Compound  Case  Method  Remark  Result
methylated amorphous SiO2 with 2.8 × 10¹⁴ Si-CH3/cm² and 1.4 × 10¹⁴ OH/cm² (SiOCH model)  reaction O-H* + SiH3(NSi2H6) → O-SiH3* + disilazane, cell footprint 1.45 nm²  rev-vdW-DF2//r2SCAN+rVV10  not checked against measurements; one patch of a glass that a learned potential made; the slab may have a lower form  ΔE_r for forming the adsorbed products from the non-interacting reactants -0.90 eV; net reaction energy with reactants and products at infinite separation -0.55 eV; by-product desorption energy 0.36 eV
bond scission of adsorbed CHCHCHCCCHO that gives CHCHCHCCCO* and H* on ruthenium (10-11)  -  optB88-vdW//rev-vdW-DF2  not checked against measurements  surface reaction energy ΔE, each adsorbate in its own cell 0.29 eV